| compound | space group | theory | formation energy from the elements [eV per atom] |
|---|---|---|---|
| BaPb2S3 | P-3m1 | DFT (PBEsol) | -1.1 |